Computed values

| formula | space group | case | method | result |
|---|---|---|---|---|
| rhombohedral NaSr₃Ir₂Ta₂O₁₂ | R3̄, No. 148 | - | r²SCAN | highest magnetic moment on any atom 0.23 μ_B; μ_0M_s 0.05 T; magnitude of the spin polarisation of the Fermi-level density of states 84 %; energetic preference for ferromagnetism over the lowest-lying alternative ordering 12.3 meV per magnetic atom |
| La3AsS3 | R3c | (11-20) surface | r²SCAN | γ_surf 0.90 J/m² |